First-principles data

At the HSE level, a Zr₆GaBi₂(101̄0) slab in P6̄2m, no. 189 (t_film = 19.9 Å) shows an average DOS within approximately ±0.2 eV of the Fermi level of 0.493 states/eV per atom. At the LDA level, substitutional Au in α-Ti in P6₃/mmc, no. 194 (substituted fraction x = 1/36) shows an average DOS within approximately ±0.4 eV of the Fermi level of 1.378 states/eV per atom. At the r2SCAN+D3(BJ) level, Ga₇AlTe₂Se₆ in P3m1, no. 156 shows a unit-cell edge length a of 3.836 Å and a unit-cell parameter c of 32.62 Å. According to HSE, a S dopant on a B site in Fe₇B₃ in P6₃mc, no. 186 (substituted fraction x = 1/12) (remark: doubtful: it includes the strain energy of another functional's geometry) has a ΔE_sub of 0.82 eV. According to mBEEF, a Si dopant on a Sn site in CdSnPSb in I2₁2₁2₁, no. 24 (substituted fraction x = 1/8) has a theoretical highest occupied to lowest unoccupied eigenvalue gap of 0.091 eV. At the HISS level, a Cd₂HgSe₂Te(010) slab in Cm, no. 8 (t_film = 8.8 Å) shows an ionization potential of 6.22 eV. According to BEEF-vdW, Pb substituting for In in MnRh2In in P4/mmm (under -1% of biaxial strain in the (001) plane, 1 in 8) has an average DOS within approximately ±0.4 eV of the Fermi level of 0.565 states/eV per atom, a spin polarization around the Fermi energy of 59.62 %, a net magnetic moment of the simulation cell (spin only) of 35.45 Bohr magnetons and a largest on-site spin moment of 3.631 Bohr magnetons. At the PBEsol+D3 level, an ordered Mg₀.₅Hg₀.₅S(010) slab in Pmc2₁, no. 26 (t_film = 14.0 Å) shows a theoretical band gap Eg of 1.42 eV.